DFT results

Within GGA-PBEsol, Ga₅BAs₆ in Pmm2 is found to have a reciprocal of the direction-averaged inverse hole effective mass of 0.095 mₑ.